Simulation summary

Crystal, Symmetry, System, experimental value, Method, Result
GaSb(110) surface, -, 17.3 Å slab, "electron affinity = 4.06 eV (single crystal, (110) face, photoelectric threshold minus gap)", DFT-r2SCAN, E_vac − E_CBM 4.0 eV
InScN2, Cm, "(010) surface, 8.9 Å film", -, r2SCAN+D3(BJ)-ATM, calculated E_gap 1.6 eV